Computed values

* C10H4Sb2S2 in P2_1/c, monoclinic: r2SCAN+SOC density of states within about 0.4 eV of the Fermi energy 0.083 states/eV per atom
* V5Ir in Cmmm, orthorhombic, P = 4 GPa: r2SCAN distance from iridium to the furthest atom in its first coordination sphere 2.596 Å, volumetric change -1.641 %
* SnPbAs2 in R3m, rhombohedral, +1.2% shear, axes [11-20] and [1-100]: rVV10 density of states within about 0.2 eV of the Fermi energy 0.551 states/eV per atom, avg. Fermi velocity vF 6.737 10⁵ m/s, E_strained − E_unstrained 0.280 meV/atom, τ_shear 0.266 GPa
* Au2CuSn4 in C2/m, monoclinic, (010)-plane biaxial strain: +4.5%, cell clamped out of plane: r2SCAN mean nearest-neighbour (NN) spacing 2.788 Å, distance from copper to the furthest atom in its first coordination sphere 2.816 Å
* TaNb5N6 in R3, rhombohedral: PET-OMat-S (machine-learned potential) E_form -0.7 eV per atom
* Mo5Co3Ni2 in Cm, monoclinic, P = 10 GPa: MACE-MPA-0 (machine-learned potential) average volume per atom 13 Å^3/atom
* C6H5ClN2O2 in Pc, monoclinic, P = 0.5 GPa: HSE06+D3(BJ) calculated direct gap Eg,dir 2.416 eV
* Cs3KRb2O6 in Imm2, orthorhombic, (001) biaxial strain, ε = +2.4%: N12 CBM effective mass 0.67 m_e
* Cd6S2Se3Te in Cm, monoclinic, (001) biaxial strain, ε = +1.6%: PBEsol average volume per atom 28 Å^3/atom
* TaMoCo4Al2 in P4/mmm, tetragonal, (001)-plane biaxial strain: +1.5%, cell clamped out of plane: PBEsol (remark: doubtful) E_strained − E_unstrained 7.673 meV/atom
* SrCu2Se4 in I41/a: MACE-MPA-0 (machine-learned potential) (remark: without LO-TO splitting) maximum zone-center phonon frequency (no LO-TO splitting) 252 1/cm
* orthorhombic perovskite LaCrO3: r2SCAN (remark: not the ground state) total magnetic moment per atom 0.6 μ_B/atom
* C18H14O2Se2 in P-1, at 4 GPa: r2SCAN+D3(BJ) average volume per atom 9 Å^3/atom
* VO in I-4m2, tetragonal: r2SCAN+SOC total magnetic moment per atom 0.0 μ_B/atom
* KBiNb2O6 in I-42m, tetragonal: MACE-MPA-0 (machine-learned potential) E_form -2.2 eV per atom
* TaIrSi in Pnma: BLYP (remark: doubtful: it includes the strain energy of another functional's geometry) E_form -0.6 eV per atom
* MnFeZrGe2 in I-4m2, tetragonal, (110) biaxial strain, ε = +3%: MVS total magnetic moment per atom 1.1 μ_B/atom
* NaAu3ZrTe4 in P-42m, tetragonal: HSE06 calculated Eg 1.3 eV
* BaSrCu2Se2F2 in P4mm, tetragonal: SevenNet-l3i5 (machine-learned potential) arithmetic mean of the Voigt and Reuss shear moduli 18.85 GPa, E_VRH 51.06 GPa, second-order elastic constant C11 102.2 GPa, second-order elastic constant C12 30.47 GPa, second-order elastic constant C13 45.51 GPa, second-order elastic constant C33 79.54 GPa
* PuTl3 in Pm-3m, cubic: r2SCAN density of states within about 0.4 eV of the Fermi energy 1.541 states/eV per atom, largest local spin magnetic moment μ_spin 5.615 μ_B
* double perovskite Ba2ScNbO6 in Fm-3m, cubic: HSE06 (remark: doubtful: it includes the strain energy of another functional's geometry) E_form -3.3 eV per atom
* MgCdHg2Se4 in R3m, rhombohedral: mBJ CBM effective mass 0.11 m_e
* Ru10CuPd in P-6m2, hexagonal: r2SCAN density of states within about 0.4 eV of the Fermi energy 0.851 states/eV per atom
* B20 MnSi in P2_13, cubic: LDA density of states within about 0.2 eV of the Fermi energy 0.951 states/eV per atom, spin polarization near the Fermi level -6.58 %, largest local spin magnetic moment μ_spin 0.611 μ_B [lab value: ordered moment 0.4 μB (B20, for Mn, approximate, low-temperature helical phase)]